Calculated properties

Formula  Symmetry  System  Theory  Remark  Energy difference ΔE with respect to the P2 ordered configuration [meV atom⁻¹]
Ga1 Ge2 Si1  P1  P1 chemical order, 62% hetero-pairs  PBE  doubtful: it includes the strain energy of another functional's geometry  -3.121
Hf1 O6 Si1 Sn1  P222<sub>1</sub>  P2221 chemical order, 0% hetero-pairs  RPBE  doubtful: it includes the strain energy of another functional's geometry  7.910
Mo1 Nb1 Si6 Ta1  P222<sub>1</sub>  P2221 chemical order, 100% hetero-pairs  PBE  doubtful: it includes the strain energy of another functional's geometry  0.675